With PBEsol, we obtain for neutral antisite Ni on the Fe sublattice (Ni_Fe) in hexagonal Fe1 Ni1 P1 in #189 (27-atom supercell, referenced to the pure elements) a defect formation energy of -0.11 eV. Calculations on a neutral Bi vacancy defect (v_Bi) in a sheet of bismuth telluride (Bi2Te3) (35-atom host supercell, Bi-rich regime) with PET-OMat-S+D3(BJ) (machine-learned potential) yield a defect formation energy of 2.41 eV. Calculations on a neutral Se vacancy defect (v_Se) (next to 1 Hf and 2 Zr) in tetragonal Hf1 Se4 Zr1 in #119 (30-atom supercell, referenced to the pure elements) with PBE yield a defect formation energy of 2.28 eV. Calculations on a neutral Si vacancy defect (v_Si) (site 2 of 4) in trigonal C5 Si4 Sn1 in #156 (40-atom supercell, referenced to the pure elements) with SCAN (remark: doubtful: it includes the strain energy of another functional's geometry) yield a defect formation energy of 6.92 eV. Calculations on the neutral H interstitial (H_i) in trigonal Al1 Ga1 N2 in #156 (36-atom supercell, referenced to the pure elements) with PET-OMat-S (machine-learned potential) yield a defect formation energy of 1.92 eV. With PBE, we obtain for a neutral Ti vacancy in Ti2C in Fd-3m (24-atom cell, C-rich) a defect formation energy of 3.83 eV. Calculations on a neutral Ge vacancy defect (v_Ge) (site 1 of 8) in rhombohedral Ge4 Si3 in #160 (42-atom host supercell, Ge-rich regime) with rev-vdW-DF2 (remark: doubtful: it includes the strain energy of another functional's geometry) yield a defect formation energy of 1.95 eV. Calculations on a neutral Ac vacancy defect (v_Ac) in cubic actinium dihydride (AcH2) in #225 (48-atom host supercell, H-rich regime) with r2SCAN+D3(BJ) yield a defect formation energy of 1.66 eV. With PBE+D3, we obtain for a neutral Se vacancy defect (v_Se) (site 2 of 3) in trigonal Ga4 S1 Se3 in #156 (referenced to the elemental phases, 32 atoms per supercell, biaxial ε∥ = +2% in (0001)) (remark: doubtful: it includes the strain energy of another functional's geometry) a defect formation energy of 3.00 eV. Calculations on a neutral P vacancy (site 3 of 6) in GaAlP2 in Cm (36-atom cell, from the pure elements) with LDA (remark: doubtful: it includes the strain energy of another functional's geometry) yield a defect formation energy of 4.16 eV. With PBEsol, we obtain for a neutral Sc vacancy defect (v_Sc) in a sheet of Bi1 Ge1 Sc1 Te4 (28-atom supercell, referenced to the pure elements) (remark: doubtful: the cell, or its vacuum, may be too small for this result) a defect formation energy of 3.90 eV. With SCAN, we obtain for a neutral P vacancy (next to 1 Al and 3 Ga) in Al2InGa3N3P3 in P31m (36-atom cell, from the pure elements) (remark: doubtful: it includes the strain energy of another functional's geometry) a defect formation energy of 1.67 eV. Calculations on a neutral Pt vacancy defect (v_Pt) (11-fold site) in monoclinic Pd3 Pt2 Si8 Ti3 in #6 (32-atom supercell, referenced to the pure elements) with PBEsol yield a defect formation energy of 2.39 eV. Calculations on a neutral Si-on-Sn antisite in SnSi5C6 in P3m1 (48-atom cell, from the pure elements) with PET-OMAD-S+D3(BJ) (machine-learned potential) yield a defect formation energy of -3.20 eV. Calculations on a neutral Al-on-In antisite (site 1 of 2) in In2GaAlN4 in Cm (32-atom cell, from the pure elements) with PBE yield a defect formation energy of -2.73 eV. Calculations on neutral antisite Al on the Co sublattice (Al_Co) in orthorhombic Al4 Co1 Cu2 Ir1 in #35 (32-atom supercell, referenced to the pure elements) with LDA (remark: doubtful: it includes the strain energy of another functional's geometry) yield a defect formation energy of 2.76 eV. Calculations on a neutral Zr vacancy in HfZrS2Te2 in Pm (24-atom cell, from the pure elements) with r2SCAN+D3(BJ) yield a defect formation energy of 5.61 eV. Calculations on a neutral C vacancy defect (v_C) in hexagonal tantalum carbide (TaC) in #194 (32-atom host supercell, C-rich regime) with PBE yield a defect formation energy of 1.63 eV. With PBEsol, we obtain for a neutral Se vacancy defect (v_Se) (site 3 of 4) in trigonal Mo1 Se2 Te2 W1 in #156 (36-atom supercell, referenced to the pure elements) (remark: doubtful: it includes the strain energy of another functional's geometry) a defect formation energy of 3.39 eV. Calculations on a neutral Al vacancy defect (v_Al) in hexagonal Al1 C2 Cd1 Ti4 in #187 (32-atom supercell, referenced to the pure elements) with PBE yield a defect formation energy of 2.82 eV. Calculations on neutral antisite Ga on the Li sublattice (Ga_Li) in rhombohedral Ga3 Li1 in #166 (-1.6% biaxial (111) strain, 36-atom supercell, Ga-rich conditions) with PBE yield a defect formation energy of 0.23 eV. Calculations on neutral antisite S on the Nb sublattice (S_Nb) in orthorhombic Nb1 P1 S1 in #71 (30-atom supercell, referenced to the pure elements) with PBEsol (remark: doubtful: it includes the strain energy of another functional's geometry) yield a defect formation energy of 4.12 eV. Calculations on a neutral Sn vacancy defect (v_Sn) in trigonal C3 Ge4 Sn1 in #156 (32-atom supercell, referenced to the pure elements) with PBEsol (remark: doubtful: it includes the strain energy of another functional's geometry) yield a defect formation energy of 3.57 eV. With PBE+D3(BJ), we obtain for the neutral H interstitial (H_i) in trigonal Hf1 Te4 Ti1 in #164 (24-atom supercell, referenced to the pure elements) a defect formation energy of 0.49 eV. Calculations on a neutral Sr vacancy defect (v_Sr) in double perovskite strontium aluminum tantalate in #225 (40-atom supercell, referenced to the pure elements) with PET-OMat-S (machine-learned potential) yield a defect formation energy of 7.85 eV. With PBEsol, we obtain for a neutral Ta vacancy defect (v_Ta) in orthorhombic F1 Ta2 in #69 (36-atom host supercell, Ta-rich regime) a defect formation energy of 1.52 eV. With rev-vdW-DF2, we obtain for a neutral W-on-Ag antisite (site 1 of 2) in Ag2GeWSe6 in R3 (30-atom cell, from the pure elements) (remark: doubtful: it includes the strain energy of another functional's geometry) a defect formation energy of 0.43 eV. Calculations on neutral antisite C on the Ge sublattice (C_Ge) in rhombohedral C1 Ge1 Si2 in #160 (+0.5% biaxial epitaxial strain on (0001) (ordered-phase indexing), 28-atom simulation cell, elemental phases as reference) with SCAN (remark: doubtful: it includes the strain energy of another functional's geometry) yield a defect formation energy of -0.80 eV. Calculations on a neutral N vacancy defect (v_N) (site 2 of 2) in δ-molybdenum mononitride in #186 (32-atom host supercell, Mo-rich regime) with PBEsol yield a defect formation energy of 0.83 eV. With LDA, we obtain for neutral antisite Ti on the Ni sublattice (Ti_Ni) in cubic Mo1 Ni1 Ti2 in #225 (32-atom supercell, referenced to the pure elements) (remark: doubtful: it includes the strain energy of another functional's geometry) a defect formation energy of 1.05 eV. Calculations on a neutral B vacancy defect (v_B) (site 3 of 3) in orthorhombic Al3 B8 Mg1 in #47 (48-atom supercell, referenced to the pure elements) with PBE (remark: doubtful: it includes the strain energy of another functional's geometry) yield a defect formation energy of 2.83 eV. Calculations on the neutral H interstitial (H_i) in trigonal Ca1 Cd2 Sb2 in #164 (30-atom supercell, referenced to the pure elements) with PBEsol yield a defect formation energy of 1.21 eV.